otherwise H-passivated (110) surface of Si, band of the Si-H stretch of SiH bonded to Ge and two Si (one mode per cell) at the reacting site before the step Cl* + H* → HCl(g) (at two bonded surface atoms (Ge-Cl and Ge-H)), slab model with a cell area of 1.3 nm² | r²SCAN+rVV10 (remark: not checked against measurements; this method's intensities are noisy on Si and Ge, and weak ones by twofold or more) | integrated IR absorption intensity per cell, polarised along the surface normal: 7.2 km/mol
SiO2 (amorphous, surface OH: 4.1 nm⁻²), band of the antisymmetric C-H stretch of CH3 bonded to C (2 modes per cell) at the reacting site after the step O-H* + Si(nPr)(OMe)3 → O-Si(nPr)(OMe)2* + MeOH, slab model with a cell area of 1.5 nm² | rev-vdW-DF2 (remark: not checked against measurements; one small patch, and a learned potential made the glass; the product may have lower forms) | integrated IR absorption intensity per cell, polarised along the surface normal: 15 km/mol